First-principles data

CdIn₄Sb₄Se(101̄1) surface (space group No. 160) (half a plane of In termination above Sb, In and Se and, on the other side, half a plane of In termination above Sb, In, Sb and Cd) was studied in r²SCAN+rVV10, where its γ_avg equals 0.66 J m-2 and its mean direction-averaged surface stress (tensile positive) equals 0.6 N/m.

Within r2SCAN meta-GGA, tetragonal TiRh(001) surface (Rh termination above Ti and, on the other side, Ti termination above Rh) is found to have a γ_avg of 2.30 J m-2 and a mean direction-averaged surface stress (tensile positive) of 0.4 N/m.

Within r2SCAN meta-GGA, La₅Sn₃(101̄0) surface (space group No. 193) (LaSn termination above La and, on the other side, La termination above La and Sn) is found to have a γ_avg of 0.82 J m-2 and a mean direction-averaged surface stress (tensile positive) of 0.6 N/m.

The (021) surface of LaP2 (space group Cc) (ending in P over P and La and, on the other side, ending in La over P and LaP2) was studied in r2SCAN meta-GGA, where its γ_avg equals 0.91 J m-2 and its mean direction-averaged surface stress (tensile positive) equals 0.4 N/m.